First-principles data

SO2 in P212121 by r2SCAN+D3(BJ) => theoretical density 2.061 g/cc, average nearest-neighbour interatomic distance 1.442 Å, shortest bond length from O to its first coordination sphere 1.441 Å, longest center-to-vertex distance in the O coordination polyhedron 1.445 Å; vs experimental value: SO2 (phase not stated): density 1.928 g/cm³ (82 K)
cesium rubidium magnesium hydride Cs2RbMg3H9 in R-3m, no. 166 by DFT (r2SCAN) => theoretical density 2.974 g/cc, average nearest-neighbour interatomic distance 2.217 Å, unit cell dimension a 6.148 Å, unit-cell parameter c 22.18 Å, mean Cs–neighbor distance (12 nearest neighbors) 3.136 Å, mean Rb–neighbor distance (12 nearest neighbors) 3.115 Å
CdZn3SeS3 in Amm2 by hybrid DFT (HSE06) => theoretical density 4.548 g/cc, average nearest-neighbour interatomic distance 2.403 Å, unit cell dimension a 3.946 Å, unit cell dimension b 7.964 Å, unit-cell parameter c 11.24 Å, mean S–neighbor distance (4 nearest neighbors) 2.411 Å
Ta2Nb3CN4 in P3m1, no. 156 by DFT (r2SCAN) => theoretical density 10.75 g/cc, average nearest-neighbour interatomic distance 2.217 Å, unit cell dimension a 2.966 Å, unit-cell parameter c 14.37 Å, mean distance d_avg of the 6 nearest atoms from the Nb site 2.243 Å
magnesium phosphide MgP2 in I4122, no. 98 by DFT (r2SCAN) => theoretical density 2.225 g/cc, average nearest-neighbour interatomic distance 2.336 Å, unit cell dimension a 7.669 Å, unit-cell parameter c 4.377 Å, mean distance d_avg of the 4 nearest atoms from the P site 2.398 Å
TaSTe in F-43m, no. 216 by DFT (r2SCAN) => theoretical density 7.612 g/cc, average nearest-neighbour interatomic distance 2.585 Å, unit cell dimension a 10.59 Å, mean distance d_avg of the 3 nearest atoms from the Ta site 2.419 Å
KGaO2 in Pna21 by DFT (r2SCAN) => theoretical density 3.822 g/cc, average nearest-neighbour interatomic distance 2.041 Å, unit cell dimension a 5.526 Å, unit cell dimension b 8.072 Å, unit-cell parameter c 5.488 Å, mean distance d_avg of the 4 nearest atoms from the Ga site 1.846 Å; vs experimental value: KGaO2 (Pbca): density 3.78 g/cm³
intermetallic Hf2Zr4Ni3Ru3 in I4/mmm, no. 139 by DFT (r2SCAN) => theoretical density 9.913 g/cc, average nearest-neighbour interatomic distance 2.771 Å, unit cell dimension a 4.557 Å, unit-cell parameter c 19.38 Å, mean Ru–neighbor distance (8 nearest neighbors) 2.793 Å, mean Ni–neighbor distance (8 nearest neighbors) 2.794 Å